D022 InPd3, Al at the In position (Al_In), 1-in-8 replacement by HSE06 => ΔE_sub -0.43 eV
cubic AlRhRuTi [F-43m], (110) slab, 10.6 Å slab by r2SCAN+rVV10 (remark: doubtful: it includes the strain energy of another functional's geometry) => γ_surf 2.95 J/m^2
cubic MnTiVW [F-43m] by r2SCAN => mean atomic volume 13.7 Å³/atom
hexagonal AgAlMg3PtY3 [P-6] by SevenNet-0 (machine-learned potential) => mean atomic volume 22.9 Å³/atom
trigonal TaW8Zr3 [P3m1] by r2SCAN => formation energy from the elements -0.07 eV per atom
tetragonal SSb4Sc5 [I4/mmm], (100) slab, 8.1 Å slab by v2-sregTM => electronic DOS in a window of about ±0.2 eV centered on the Fermi energy 0.467 states/eV per atom
VOF [P41212], (001) surface, 4.6 Å film by PBEsol => electronic DOS in a window of about ±0.2 eV centered on the Fermi energy 0.553 states/eV per atom, electron spin polarization in an energy window around EF 100 %, highest spin moment of any atom 1.554 μB
Ni3AgCu4 [Pmm2] by r2SCAN => magnetic moment per atom 0.13 μ_B/atom
Pt4SSe4Te3 [Pm] by HSE06 => electronic DOS in a window of about ±0.4 eV centered on the Fermi energy 0.208 states/eV per atom
monoclinic ordered Cs0.5Rb0.5InO [Cm], (010) slab, 3.6 Å slab by HSE06 (remark: doubtful: the cells may differ in a second way, such as a distortion that only some of them made, so their differences needn't come from the stated change) => calculated min. direct gap 2.283 eV
Y2Zn2Al [P4/mbm], (100) surface, 6.9 Å film by r2SCAN => electronic DOS in a window of about ±0.2 eV centered on the Fermi energy 0.877 states/eV per atom
rhombohedral ordered Hf0.5Ti1.5CN [R3m], (11-20) slab, 6.1 Å slab by HSE06 (remark: doubtful: it includes the strain energy of another functional's geometry) => γ_surf 3.33 J/m^2